Computed values

O5TiW (Amm2, orthorhombic), +6.75% shear strain between [100] and [010] by PBEsol → mean nearest-neighbour (NN) spacing 1.884 Å, d_min(W–first shell) 1.815 Å, distance from tungsten to the furthest atom in its first coordination sphere 2.000 Å
tantalum diselenide (P6_3/mmc, hexagonal), on the lattice of TaS2 by PBE+D3(BJ) → mean nearest-neighbour (NN) spacing 2.556 Å, Se-site bond length averaged over the 3 nearest neighbours 2.556 Å